Computed values

## (0001) surface of β-Si$_3$N$_4$ with NH$_2$ and NH coverages of 6.0 and 6.0 nm⁻², surface N atom (bonded to 2 H and Si, and to Hf of the adsorbate; 0.1 Å above the adsorbate-free surface's top heavy atom) beside the adsorbed product of the step N-Hf(NH2)2(NEtMe)* + NH3 → N-Hf(NH2)3* + HNEtMe (earlier: Hf(NEtMe)4 binds at N-H and loses NEtMe as HNEtMe, then NH3 replaces the grafted group's NEtMe with NH2, releasing HNEtMe (twice)), surface coverage 0.67 nm⁻²
r2SCAN on r2SCAN+rVV10 geometries results
remark: the product may have lower forms
Bader charge of N (ground state): -1.61 e
Bader charge of N (with the core hole, counting its charge): -1.44 e

## am-SiO$_2$ with a surface OH concentration of 4.1 per nm², N atom (in C4H12NSi; bonded to H, C and Si; accepting an H bond from O) of the adsorbed product of the step O-H* + SiH2(NHtBu)2 → O-SiH2(NHtBu)* + tBuNH2, surface coverage 0.69 nm⁻²
r2SCAN on r2SCAN+rVV10 geometries results
remark: one small patch, and a learned potential made the glass; the surface is metastable, as it has a lower form; the product may have lower forms
Bader charge of N (ground state): -1.56 e
Bader charge of N (with the core hole, counting its charge): -1.37 e
adsorbate's gain of Bader electrons with the core hole (which overstates the charge transfer): 0.13